Computed values

When Ag4Ga3AlTe8 in P-4 is calculated with HSE06, the calculated band gap is 1.4 eV.